Within MS1, Ag2AuAl (space group #123) is found to have an E_f of -0.13 eV per atom.